First-principles data

## reaction Ti(CH3CH(CH3)O)3(CH3C(CH3)O)* → Ti(CH3CH(CH3)O)3* + CH3C(CH3)O* on Si-terminated C49-TiSi2(021) (axes a < c < b)
harmonic transition-state theory on optB88-vdW//rev-vdW-DF2 results
remark: the same calculation in rev-vdW-DF2 missed its lab check on barriers; the surface itself rearranges; the barrier may be too low, as DFT didn't follow the whole path
log10 of the backward rate constant in s⁻¹ (300 °C, per site at unit coverages): 1.2

## amorphous In-Ga mixed oxide with a molar In-to-Ga ratio of 1:5, O atom (bonded to 3 Ga; 2.83 Å from the defect) at an O vacancy holding two H (charge +2; as one H on metal and a hydroxyl; the missing O was bonded to 3 Ga; nearest metals Ga at 2.0 Å, Ga at 2.2 Å, Ga at 2.6 Å, Ga at 3.2 Å and Ga at 3.4 Å)
r2SCAN meta-GGA results
remark: such values missed their lab check; a learned potential made the glass
quadrupole coupling C_Q of ¹⁷O: 5.53 MHz
field-gradient asymmetry η: 0.23